Computed values

reaction Ti(cyclo[CCHCHCHCH])Cl3* → TiCl3* + cyclo[CCHCHCHCH]* on Si-terminated C49-TiSi2(021) (axes a < c < b); harmonic transition-state theory on optB88-vdW//rev-vdW-DF2 (remark: the same calculation in rev-vdW-DF2 missed its lab check on barriers; the surface itself rearranges; the saddle has no imaginary mode on a rigid slab; a much lower path may exist; DFT didn't follow the whole path); log10 of the reverse rate coefficient in s⁻¹ per surface site at 300 °C, for unit coverages of the reacting species 4.9
reaction SiH3CH3* → CH3* + SiH3* on Ru/Si-terminated CsCl-type RuSi(110) precovered with 3.1 PF3 per nm², 0.97 nm² cell; harmonic transition-state theory on r2SCAN+rVV10//rev-vdW-DF2 (remark: the same calculation in rev-vdW-DF2 missed its lab check on clean surfaces' barriers; the surface itself rearranges); log10 of the reverse rate coefficient in s⁻¹ per surface site at 300 °C, for unit coverages of the reacting species 7.6; log10(reaction probability per collision from the gas) at 300 °C, site blocking by the layer ignored -1.9
MoO2* → MoO* + O* on Mo(110) already carrying 7.1 × 10¹⁴ C adatoms/cm², 1.12 nm² cell; harmonic transition-state theory on RPBE//rev-vdW-DF2 (remark: the surface itself rearranges; the layer rearranges into a higher form than its reference, and a lower one may exist; the layer rearranges into a lower form than its reference; the layer has a lower arrangement that the search missed; the search may have missed a lower arrangement of the layer; may include a further rebuilding of the surface); log10 of the reverse rate coefficient in s⁻¹ per surface site at 300 °C, for unit coverages of the reacting species -2.3
Si2H6* → SiH3SiH2* + H* on Co/Si-terminated CoSi(100) with 1.3 iPr-amd per nm², 1.56 nm² cell, iPr-amd: N,N'-diisopropylacetamidinate; harmonic transition-state theory on optB88-vdW//rev-vdW-DF2 (remark: the same calculation in rev-vdW-DF2 missed its lab check on clean surfaces' barriers); log10 of the reverse rate coefficient in s⁻¹ per surface site at 300 °C, for unit coverages of the reacting species 4.1; log10(reaction probability per collision from the gas) at 300 °C, site blocking by the layer ignored 0.0